Simulation summary

reaction Al(CH3CH(CH2)CH3)3Cl* + CoCl* → Al(CH3CH(CH2)CH3)2Cl* + Co(CH3CH(CH2)CH3)Cl* on Al/Co-terminated CoAl(110) by r²SCAN+rVV10//rev-vdW-DF2 (remark: the same calculation in rev-vdW-DF2 missed its lab check; the energy of spin polarization is rev-vdW-DF2's; the program warned about an electronic state; may be too high, as its change with spin is borrowed; the slab's lower magnetic state isn't used; further bonds break past the saddle) => barrier height from the separately adsorbed reactants 0.89 eV